Zr_Al in alpha-Al2O3 (R-3c) (charge -1, spin 1, about C3 symmetry, nucleus: Al with 6 O at 1.81 to 1.99 Å, 3.63 Å from the atom with the most spin, mean of 3 alike) was studied in HSE06, where its quadrupole coupling eQVzz/h of ²⁷Al equals -4.43 MHz, its field-gradient asymmetry η equals 0.58, its net spin on the atom (in its Voronoi cell) equals 0.004 electrons, its net s spin on the atom (in its PAW sphere) equals 0.002 electrons, its net p spin on the atom (in its PAW sphere) equals 0.002 electrons and its net d spin on the atom (in its PAW sphere) equals 0.001 electrons.
Al_N in wurtzite AlN (P63mc) (charge 0, spin 1, about C3v symmetry, nucleus: Al with 3 N at 1.86 to 1.87 Å and 1 Al at 2.32 Å, 2.32 Å from the atom with the most spin, mean of 3 alike) was studied in DD-PBE0 on HSE06 geometries, where its quadrupole coupling eQVzz/h of ²⁷Al equals 5.94 MHz and its net spin on the atom (in its Voronoi cell) equals 0.221 electrons.